interstitial H in amorphous In-Ga-Sn-Zn oxide (In:Ga:Sn:Zn = 2:1:1:2), charge -1, as a hydroxyl whose O is bonded to Zn at 1.98 Å, In at 2.08 Å, with the next O 1.98 Å from H by r²SCAN (remark: a learned potential made the glass; this method's wavenumbers just missed their lab check) -> ω(O-H), harmonic stretch 3464 cm^-1, O–H bond distance 0.979 Å, net Bader charge of H 0.61 e
fluorinated (-111) surface of monoclinic HfO2 with 18.3 F atoms per nm², etch step *HfF5 + *O + HF(g) + HF(g) → *HfF5-F + *O-H + HF(g) (HF splitting its H-F bond over HfF5 and O, with a second HF as the proton's relay), 1.31 nm² cell by HSE06-D3(BJ)//r2SCAN+rVV10 (remark: not checked against measurements; other bonds change too; the product isn't quite the equation's; the surface is metastable, as it has a lower form) -> E_rxn, isolated reactants to isolated products 0.27 eV, reaction energy from the separated reactants to the adsorbed products, before desorption -0.14 eV, energy change on desorption of the gaseous product 0.41 eV
Re2P (space group Pnma), r2SCAN structure, axes b < a < c by HSE06 -> mean Fermi velocity vF 5.97 ×10⁵ m/s
F on O's site in amorphous Ga-Zn oxide (Ga:Zn = 1:2), at an O site originally bonded to Ga at 1.85 Å, Zn at 1.97 Å, Zn at 2.02 Å, Zn at 2.12 Å, Fermi level at the conduction band minimum, against ½F2 and ½O2 by HISS (remark: a learned potential made the glass; not checked against measurements; one site in one model) -> E_f (q = +1) -0.26 eV, E_f (q = -1) -0.47 eV
Si2H6 adsorbed on Si-terminated C54-TiSi2(111) precovered with 8.8 Br per nm², 1.36 nm² cell by rev-vdW-DF2 (remark: the surface itself rearranges; the layer has a lower arrangement that the search missed; may include a further rebuilding of the surface; the layer is metastable) -> net Bader charge of the adsorbate 0.00 e, ΔΦ (after minus before adsorption) -0.03 eV, highest adsorbate normal-mode frequency (harmonic approximation) 2167 cm^-1
bare monoclinic-phase ZrO2 (-111) substrate, F atom (bonded to 2 Zr of the surface) of reacted XeF2 (split into Xe (on Zr) and 2 × F (on Zr)), coverage 0.75 per nm² by HSE06 ΔSCF on r2SCAN+rVV10 geometries (remark: its lab check passed, but had no case like this; other products may be lower) -> fluorine 1s ionisation energy referred to the adsorbate-free surface's vacuum level after calibration against a single measured line 689.85 eV
Mo-site Ti paired with a neighbouring Se vacancy in free-standing ML 2H-MoSe2 by dielectric-dependent range-separated hybrid r2SCAN (remark: such values missed their lab check) -> (0/+) level relative to the valence band maximum 0.23 eV, (0/+) level's depth below the conduction band minimum 2.21 eV, absolute (+1/0) transition level (vacuum level = 0) -5.76 eV, (−/0) level relative to the valence band maximum 1.04 eV, (−/0) level's depth below the conduction band minimum 1.39 eV, absolute (0/-1) transition level (vacuum level = 0) -4.94 eV
amorphous GaZnO_x (Ga/Zn = 1/5), Ga atom (neighbours O at 1.82, 1.85, 1.90 and 1.92 Å; nearest metal Zn at 2.82 Å; 4.59 Å from the defect) at an O vacancy holding one H (charge 0; as H on metal; the missing O was bonded to 4 Zn; nearest metals Zn at 1.9 Å, Zn at 1.9 Å, Zn at 1.9 Å, Zn at 2.7 Å and Zn at 2.9 Å) by LAK on r2SCAN geometries (remark: a learned potential made the glass; it may ionize in a larger cell; this form is never the stable one in HSE06) -> s-orbital spin population in the atom's PAW sphere 0.002 electrons, np↑ − np↓ within the atomic PAW sphere 0.002 electrons, on-site d spin population (PAW sphere) 0.001 electrons
nitrogen incorporated in place of oxygen in an amorphous oxide of In, Ga and Zn in the atomic ratio 1:3:2, at an O site originally bonded to Ga at 1.84 Å, Zn at 1.88 Å, In at 2.22 Å by r²SCAN (remark: a learned potential made the glass; not checked against measurements, and a related check on crystals missed; a single hole may be bound too weakly; one site in one model) -> effective U parameter (correlation energy) 0.61 eV
homogeneous gas reaction in which NbF5 and BH3 swap ligands to yield NbHF4 and BH2F by collision-limit rate theory on ωB97M-V//ωB97X-D3(BJ) (remark: not checked against measurements; no saddle was found, and the real rate may be far lower) -> upper limit to log10 of the reaction efficiency k/k_coll at 100 °C (high-pressure limit) -0.4, upper limit to log10 of the reaction efficiency k/k_coll at 200 °C (high-pressure limit) -0.3, upper limit to log10 of the reaction efficiency k/k_coll at 300 °C (high-pressure limit) -0.2, upper limit to log10 of the reaction efficiency k/k_coll at 400 °C (high-pressure limit) -0.1
homogeneous gas reaction in which GeCl4 and SiH2Cl2 swap ligands to yield GeHCl3 and SiHCl3 by r2SCAN-D4//ωB97X-D3(BJ) (remark: not checked against measurements) -> ΔH of reaction at 298 K -35.7 kJ/mol
gas-phase reaction Cr(C2Me2)(CO)5 → Cr(CO)5 + butyne, C2Me2: 2-butyne, butyne: 2-butyne by a collision-limit estimate on CCSD(T)//PBE0-D3(BJ) (remark: not checked against measurements; the program warned about an electronic state) -> log10 k∞ (s⁻¹), upper bound, 200 °C 6.5, log10 k∞ (s⁻¹), upper bound, 300 °C 8.6, log10 k∞ (s⁻¹), upper bound, 400 °C 10.0
an intermediate of the gas-phase ligand exchange WOF4 + AlCl3 → WOClF3 + AlCl2F, singlet, with both the old and the new bonds by ωB97X-D3(BJ) -> entropy change from the isolated reactants at 298 K and 1 bar -165.5 J/(mol K), Hirshfeld group charge Q of the atoms originating from the first reactant 0.00 e
near-interface O vacancy with added NH, for a-Al2O3 on a-InGaZnO4, 2.4 Å into the amorphous InGaZnO4 from interface 1 by r²SCAN (remark: one site in one model; this method missed its lab check) -> N–H interatomic distance, q = 0 1.014 Å, ωe of the N-H stretch, charge state 0 3473 cm^-1, anharmonic N-H stretch wavenumber, charge state 0 3295 cm^-1, harmonic N–deuterium stretch wavenumber, q = 0 2538 cm^-1, anharmonic N-D LVM wavenumber, q = 0 2443 cm^-1
TiSi (space group Pnma), V(Si)^0, removed Si referred to the pure element by PBEsol on rescaled r2SCAN geometries (remark: not checked against measurements) -> formation energy 3.00 eV
one H2 molecule on free-standing monolayer h-BN with a single B vacancy by RPBE-D3(0) on r2SCAN+rVV10 geometries (remark: r2SCAN+rVV10 missed its lab check on the few such cases measured; the molecule can also react with the sheet) -> adsorption energy at the physisorption minimum (negative for binding) -0.086 eV
Hf3Sb (space group I-4), r2SCAN structure by HSE06 -> specific Sharvin conductance, (001) plane 0.211 ×10¹⁵ S/m², specific Sharvin conductance, (100) plane 0.119 ×10¹⁵ S/m², specific Sharvin conductance, (110) plane 0.122 ×10¹⁵ S/m², specific Sharvin conductance, (101) plane 0.201 ×10¹⁵ S/m², specific Sharvin conductance, (111) plane 0.194 ×10¹⁵ S/m²
amorphous indium gallium zinc oxide with an atomic ratio of In:Ga:Zn = 3:1:1, In atom (bonded to 6 O; 2.71 Å from the defect) at interstitial H (charge +1; as a hydroxyl; nearest metals In at 2.6 Å, In at 2.7 Å, In at 2.8 Å, Ga at 2.8 Å and In at 3.0 Å) by r²SCAN (remark: not checked against measurements; a learned potential made the glass; without the cell's charged background, about 0.2 eV higher per unit of positive charge; with the core hole its sign may differ) -> ΔEB(In 1s, initial state) with respect to the pristine-film In average 0.07 eV, initial-state In 1s core-level binding energy shift relative to the same atom in the defect-free structure 0.35 eV
gaseous Ga(OMe)2, name: dimethoxogallium by ωB97X-D3(BJ) -> zero point energy (ZPE) 2.258 eV
atomic O adsorbed on TiN(111), with a full layer of O in the places of the next N, and H on one O in three, coverage 1.08 per nm² by r2SCAN+rVV10 (remark: an idealized termination; a bond of the surface opens) -> net Bader charge of the adsorbate -1.24 e, change in surface work function due to the adsorbate 0.16 eV, modulus of the adsorbate's Hirshfeld-projected spin magnetic moment 0.00 μB
zincblende BP, Cr(B), neutral, 3 unpaired electrons, 1e20 defects/cm³ by PBEsol (partly with r2SCAN force constants) + T-matrix and Boltzmann transport (remark: the same calculation in r2SCAN missed its lab check; leaves out scattering by the defect's spin or reorientation; rough, as its electronic state depends on the k-points; sensitive to a small gap between the defect's levels) -> ⟨τph-def⁻¹⟩ at 1.5 THz (mass difference only) 0.072 ns⁻¹, ⟨τph-def⁻¹⟩ at 2 THz (mass difference only) 0.25 ns⁻¹, ⟨τph-def⁻¹⟩ at 3 THz (mass difference only) 1.7 ns⁻¹, ⟨τph-def⁻¹⟩ at 4 THz (mass difference only) 8.3 ns⁻¹, ⟨τph-def⁻¹⟩ at 6 THz (mass difference only) 130 ns⁻¹, ⟨τph-def⁻¹⟩ at 8 THz (mass difference only) 69 ns⁻¹
surface reaction CH2C(CH2)CH2O(ads) + O(ads) → CH2C(CH2)CHO(ads) + OH(ads) on Ru(0001) by optB88-vdW//rev-vdW-DF2 (remark: the same calculation in rev-vdW-DF2 missed its lab check) -> activation energy relative to the separately adsorbed reactants 1.52 eV
interstitial N at the metastable form of the coincidence interface of Al-terminated θ-CuAl2(001) with N-terminated WC-type TaN(0001), one solute atom per 1.08 nm², matched at 3:15 surface cells, rotated by 15°, TaN strained by 0.1% and -3.7% by RPBE (remark: the same calculation in r2SCAN missed its lab check; an idealized interface, with no sites tried inside the TaN; the clean interface may be only metastable; a lower structure may exist; the fracture surfaces are metastable; the conductor would break within itself first) -> Rice-Wang change in work of separation per solute atom, solute on the TaN fracture surface (negative if embrittling) 1.74 eV
gas-phase DEA process e⁻ + Sn(SH) → Sn + SH⁻ by PBE0-D3(BJ)//ωB97X-D3(BJ) (remark: not checked against measurements; an atom's spin-orbit lowering may be too small) -> thermochemical threshold Eth(0 K) 0.83 eV
amorphous indium gallium zinc oxide with an atomic ratio of In:Ga:Zn = 3:1:2, Zn atom (bonded to 4 O at 1.94 to 2.03 Å), defect-free, quenched sample 3 by r²SCAN (remark: such values missed their lab check; a learned potential made the glass) -> ⁶⁷Zn quadrupolar coupling constant C_Q 21.0 MHz, asymmetry parameter η of the electric field gradient tensor 0.67
the aqueous conversion of [Cu(SO4)(H2O)5] (octahedral, doublet, ligand bound by 1 sulfuryl O) to [Cu(SO4)(H2O)3] (square pyramidal, doublet, ligand bound by 2 sulfuryl O), balanced by liquid water; ligand, in any protonation state: sulfate by PBE0-D3(BJ)/SMD//B3LYP-D4 with no outer waters (remark: not checked against measurements) -> standard Gibbs free energy change at 25 °C -3.1 kJ/mol
one In atom on free-standing monolayer h-BN with a four-atom hole (one B and its three neighbours) by r2SCAN+rVV10 (remark: not checked against measurements) -> penetration barrier through the sheet from the landing site 2.70 eV
Ta2N (space group P-31m), silver diffusing interstitially by r²SCAN (remark: not checked against measurements) -> migration energy in the (001) plane 1.31 eV, migration barrier in all three dimensions 2.90 eV, solution energy at the highest saddle point, relative to bulk Ag 9.23 eV
(101) face of α-cristobalite (SiO2) bearing 4.9 single silanol groups per square nanometer, reaction aniline → NHPh* + H* (by N-H scission, opening one of the surface's Si-O bonds), 1.63 nm² cell by r2SCAN+rVV10 (remark: not checked against measurements) -> energy of the adsorbed products relative to the separated reactants 0.70 eV
bare W(110), full inhibitor layer of phenylphosphonic acid (bound by PhPO3H2 → PC6H6O3* + ½ H2), 1.48 nm² cell, 2.0 molecules per nm² by optB88-vdW//r2SCAN+rVV10 (remark: r2SCAN+rVV10 missed its lab check on layers' densities and losses) -> reaction energy per molecule, averaged over the layer -4.55 eV, reaction energy for re-adsorption of the most weakly bound molecule -4.30 eV
CH3CHO on Ni-terminated delta-Ni2Si(100) (axes b < a < c) by r2SCAN+rVV10//rev-vdW-DF2 (remark: the same calculation in rev-vdW-DF2 missed its lab check on binding energies) -> ΔG_ads (harmonic approximation, 200 °C, 10 Pa) 0.13 eV, ΔG_ads (harmonic approximation, 300 °C, 10 Pa) 0.38 eV, ΔG_ads (harmonic approximation, 400 °C, 10 Pa) 0.62 eV
NiSi2 (space group Fm-3m), free-standing 1.26 nm thick (100) film, 9 atomic layers, both faces Si-terminated by RPBE on rescaled r2SCAN geometries (remark: not checked against measurements) -> E − E_bulk per atom (0 K, μ of excess atoms set to that of diamond-cubic Si) 0.176 eV/atom, excess energy per unit nominal surface area at 0 K with diamond-structure silicon as the reference for surplus atoms 1.32 J/m^2